Within DFT-r2SCAN, MgZnO2 in P3m1 (remark: signs depend on the cell's orientation) is found to have a piezoelectric matrix element e15 (stress-charge form) of 0.44 C/m2, a piezoelectric matrix element e22 (stress-charge form) of -0.01 C/m2, a piezoelectric matrix element e31 (stress-charge form) of 0.61 C/m2 and a piezoelectric matrix element e33 (stress-charge form) of -1.51 C/m2.